Simulation summary

Formula, System, Method, Remark, Result
"thermal ALD of TiSi on Si-terminated TiSi(210) (axes b < c < a) from TiCpCl3, then SiCl4, then H2", "doses: 10 Pa for 2 s then 100 Pa for 10 s then 100 Pa for 10 s, with 5 s purges", a mean-field microkinetic model on r2SCAN+rVV10//rev-vdW-DF2 (worse than guessing on published processes), "this model missed its lab check; the model has no sink for the precursor's carbon, so any that stays limits growth; some by-products' volatility is assumed; no growth of TiSi, with solid SiC favoured; that may be false, as this functional puts deposition too far uphill", "net GPC (Si, 300 °C) 0.00 atoms/nm²; net GPC (Ti, 300 °C) 0.00 atoms/nm²"
"thermal ALD of TiSi2 on Si/Ti-terminated C54-TiSi2(131) (axes a < b < c) from Ti(N(CH3)2)2Cl2, then Si2Cl6, then H2", "doses: 10 Pa for 2 s then 100 Pa for 10 s then 100 Pa for 10 s, with 5 s purges", a mean-field microkinetic model on optB88-vdW//rev-vdW-DF2 (worse than guessing on published processes), "this model missed its lab check; growth from the precursor alone may be false; the model has no sink for the precursor's carbon, so any that stays limits growth; saturation is unsure, as dense layers rebuild the surface; no growth of TiSi2, with solid SiC favoured; that may be false, as this functional puts deposition too far uphill; not yet steady", "net GPC (Si, 100 °C) 0.00 atoms/nm²; net GPC (Ti, 100 °C) 0.00 atoms/nm²"
thermal ALD process Ti(N(CH3)2)4 → Si3H8 for Ti5Si3 on Ti5Si3(0001) with mixed Si/Ti termination, "doses: 10 Pa for 2 s then 100 Pa for 10 s, with 5 s purges", a mean-field microkinetic model on r2SCAN+rVV10//rev-vdW-DF2 (worse than guessing on published processes), "this model missed its lab check; the model has no sink for the precursor's carbon, so any that stays limits growth; no growth of Ti5Si3, with solid TiH2 favoured; that may be false, as this functional puts deposition too far uphill", "net GPC (Si, 100 °C) 0.00 atoms/nm²; net GPC (Ti, 100 °C) 0.00 atoms/nm²"
"thermal ALD, film: WSi2, starting surface: tetragonal WSi2(112), Si-terminated, pulse sequence: WO2Cl2, Si3H8", "doses: 10 Pa for 2 s then 100 Pa for 10 s, with 5 s purges", a mean-field microkinetic model on optB88-vdW//rev-vdW-DF2 (worse than guessing on published processes), "this model missed its lab check; some by-products' volatility is assumed; saturation is unsure, as dense layers rebuild the surface; no growth of WSi2, with solid SiO2 favoured; that may be false, as this functional puts deposition too far uphill", "net GPC (Si, 100 °C) 0.00 atoms/nm²; net GPC (W, 100 °C) 0.00 atoms/nm²"
"thermal ALD of RuSi on Ru/Si-terminated CsCl-type RuSi(110) from Ru(acac)2(CO)2, then SiH3CH3", "doses: 10 Pa for 2 s then 100 Pa for 10 s, with 5 s purges, acac: acetylacetonate", a mean-field microkinetic model on r2SCAN+rVV10//rev-vdW-DF2 (worse than guessing on published processes), "this model missed its lab check; the model has no sink for the precursor's carbon, so any that stays limits growth; saturation is unsure, as dense layers rebuild the surface; no growth of RuSi, with solid SiO2 favoured; that may be false, as this functional puts deposition too far uphill", "net GPC (Si, 400 °C) 0.00 atoms/nm²"